At the r2SCAN meta-GGA level, Br on Si's site in diamond cubic Si in Fd-3m (charge +2, 1 unpaired electron) (remark: rough, as an atom is too loosely held to be harmonic) shows a Br–Si stretching force constant for the nearest Si atom of 0.3 eV/Å² and a bond-stretching force constant between bromine and each of its 2nd to 4th closest silicon atoms of -0.6 eV/Å².